crystal; symmetry; functional; net magnetization [Bohr magnetons per atom]
monoclinic PdPuS2; P21/c, no. 14; r²SCAN; 0.00